When monoclinic Zn6SnS3Se4 in Cm is calculated with r2SCAN (remark: doubtful: it includes the strain energy of another functional's geometry), the formation energy from the elements is -0.65 eV atom⁻¹.
When monoclinic Fe3Si4 in C2/m (spins alternating (010) planes) is calculated with r2SCAN, the magnetic moment per atom is 0.00 μ_B/atom.
We ran rev-vdW-DF2 on orthorhombic ordered TiNBr0.5I0.5 in Pmm2 (on the lattice of Hf2N2BrI) and found that its bulk modulus B is 18 GPa.
We ran PBEsol on tetragonal Ca2TiGeO6 in I4/m and found that its volume per atom is 10.8 Å³/atom.
We ran HSEsol on alpha-W and found that its D(E) averaged from about 0.2 eV below to about 0.2 eV above E_F is 0.291 states/eV per atom and its average band velocity magnitude at E_F is 10.16 10⁵ m/s.
We ran r2SCAN on BaSrAu2S2Cl2 in P4mm and found that its electron effective mass m* is 0.30 m0.
We ran LDA on rutile SnO2 in P42/mnm (remark: doubtful: it includes the strain energy of another functional's geometry) and found that its formation energy from the elements is -2.04 eV atom⁻¹. When SnO2 (P42/mnm) is measured, the formation enthalpy is -581 kJ/mol (cassiterite, 298 K).
We ran PET-OMat-S (machine-learned potential) on tetragonal TaNbPt3 in P4mm and found that its formation energy from the elements is -0.65 eV atom⁻¹.